Formula & Theory & Result \\
\hline
Mo Σ17(530) GB with S and O interstitials at sites 1 and 3, respectively & r2SCAN (our DFT code, on a learned potential's structure) & grain boundary specific resistivity 1.281 fΩ m² \\
oxygen on Pt_ML/Ru(0001) exposed to 1000 L O₂ at 250 K & r2SCAN (VASP) & incremental adsorption energy per atom for the last O atoms -0.43 eV; average E_ads of O -0.37 eV \\
a Σ19(331) grain boundary in Rh with N in hole 1 & r²SCAN & per-defect segregation energy -1.02 eV; GB energy 0.22 J m-2; excess volume 0.625 angstrom; grain boundary specific resistivity 0.632 fΩ m² \\
a Σ3(112) grain boundary in Cu & LDA (CP2K, on a learned potential's structure, mesh ang: 28, transmission mesh ang: 130) & grain boundary specific resistivity 0.106 fΩ m² \\
Si migration along the Si⁰–Si²⁺–O path at the Si(001)/SiO₂ interface (model A, entry 20, Si–Si = 2.36 Å, ∠Si–O–Si = 139°) & r2SCAN (VASP, on a learned potential's structure, mesh: 2) & ΔE_f referenced to the same atom in the Si crystal 4.71 eV \\
Si⁰ → Si³⁺ → O pathway for H diffusion at the +1.0% strained Si(110)–SiO₂ interface (model H, entry 52, Si–Si = 2.31 Å, Si–O–Si = 146°, charge state +1) & r2SCAN (VASP, on a learned potential's structure, mesh: 2) & ΔE of the hop 0.330 eV \\
Al in a void of the film (site 1, with 2 Ti and 6 Si as neighbours) at a contact of amorphous Ti0.50Si0.50 on Si, wide sample 3 & r2SCAN (VASP, relaxed) & segregation energy relative to the bulk -0.59 eV; change in electron Schottky barrier height 0.013 eV; dopant-induced volume change ΔV 16.7 Å^3 \\
the insertion of SiCl2 into H3Si-NH2 & MP2 (Psi4) & E(TS) − E(separated reactants) for insertion 1.60 kJ mol⁻¹ \\
oxygen on a monolayer of Co on Ni(111) at +1% strain & RPA (VASP, k points: 12) & O adatom adsorption energy (1/4 ML) -2.28 eV \\
sample 4 of the contact of amorphous Pt₀.₅₀Si₀.₅₀ on silicon with Si replaced by As at plane 2, site 1 (4 Si neighbours) & r²SCAN & dopant-induced volume change ΔV 3.23 Å^3; energy left over after taking out the dopant atom 0.00071 eV; magnitude of the irreversible volume change left after dopant removal 0.016 Å^3 \\
Si/amorphous Ti₀.₅₀Si₀.₅₀ interface (sample 7) with P in place of Si at site 1 of layer 2 (neighboring atoms: 1 Ti and 4 Si) & HSE06 + SOC & segregation energy relative to the bulk -0.52 eV; change in electron Schottky barrier height -0.220 eV \\
reaction in which (H₃C)₃Si–OCF eliminates CO & CCSD(T) at the basis limit & reaction barrier 0.670 eV; energy of reaction (Δ_rE) -2.323 eV \\
Ga_Si at the a-Ti₀.₆₂(Si,Ge)0.38/Si₀.₅Ge₀.₅ contact (sample 3, plane 1, site 1, neighbors: 3 Ti, 2 Ge, 1 Si) & r2SCAN (our DFT code, on VASP's structure) & segregation energy relative to the bulk -0.57 eV; change in electron Schottky barrier height -0.025 eV \\
oxygen on Rh_ML/Pt(111) exposed to 3 L O₂ at 350 K & the mean of r2SCAN and BEEF-vdW & incremental adsorption energy per atom for the last O atoms -1.99 eV; average E_ads of O -2.44 eV \\
diffusion of boron via Si⁰–Si²⁺–O in Si(001)/SiO₂ interface model B (entry 12, d(Si–Si) = 2.34 Å, ∠Si–O–Si = 138°) & HSE06 (CP2K, on relaxed structures) & ΔE_f referenced to the same atom in the Si crystal 2.40 eV \\
-2%-strained palladium (111) surface with adsorbed O atoms & r2SCAN (VASP, four layers) & O adatom adsorption energy (1/4 ML) -1.42 eV; ΔΦ at 1/4 ML 0.49 eV \\
insertion reaction of CF₂ with the H₃Si-F bond & CCSD(T) (Psi4, jul-cc-pV(D+d)Z) & E(TS) − E(separated reactants) for insertion 73.14 kJ mol⁻¹ \\
Σ5(310) GB in Cu with interstitial O at site 1 & r²SCAN & excess volume 0.730 angstrom; grain boundary specific resistivity 0.947 fΩ m² \\
Li migration along O-Si⁴⁺-O at the Si(001)/SiO₂ interface under -1.5% strain (model B, around site 20, Si-O-Si angles 149° and 144°) & HSE & ΔE_f referenced to the same atom in the Si crystal 0.11 eV \\
a Σ3(112) grain boundary in W with F in hole 1 and Si in hole 3 and S for its tight atom, in a 3-fold cell & r2SCAN (our DFT code, on a learned potential's structure, grain ang: 15, mesh ang: 24, relaxed ang: 11) & per-defect segregation energy -0.3 eV \\
As hopping along Si⁴⁺-O-Si⁴⁺ in amorphous SiO2, model B (across 1: Si-O-Si 114°) & HSE06 (CP2K, on relaxed structures) & ΔE_f referenced to the same atom in the Si crystal 2.09 eV \\
P migrating via a 140° Si⁴⁺-O-Si⁴⁺ linkage (across linkage 28) in model A of the amorphous SiO₂ network & r2SCAN (VASP, relaxed, arrangements: 3) & ΔE of the hop 0.210 eV \\
+2%-strained aluminum (111) surface with adsorbed O atoms & the mean of r2SCAN and BEEF-vdW & O adatom adsorption energy (1/4 ML) -4.50 eV; differential adsorption energy of oxygen on going from 1/4 to 1/2 monolayer -4.96 eV; ΔE_ads(O, 1/2 → 1 ML) -5.21 eV; ΔΦ at 1/4 ML -0.12 eV; perpendicular O vibrational frequency at 1/4 ML 372 1/cm; ΔE_swap of the top two layers with O adsorbed 0.00 eV atom⁻¹ \\
Sb for Ge in plane 4 (site 6, with 2 Ge and 2 Si as neighbours) at a contact of amorphous Ti0.50(Si,Ge)0.50 on Si0.5Ge0.5, wide sample 6 & r2SCAN (VASP, relaxed) & segregation energy relative to the bulk -0.69 eV; change in electron Schottky barrier height -0.441 eV; dopant-induced volume change ΔV 7.79 Å^3 \\